DFT (PBEsol) gives an In-on-Mg substitution in SrCa3Mg (Pm-3m) (on 1 of 6 sublattice sites) an average DOS within approximately ±0.4 eV of the Fermi level of 1.067 states/eV per atom. r2SCAN meta-GGA predicts that a neutral Zr vacancy defect in Zr2AgAl2 (P4/mbm) (supercell of 40 atoms) has an average outward movement of the atoms coordinating the defect site of -0.022 Å and a maximum host-atom displacement Δr_max of 0.265 Å.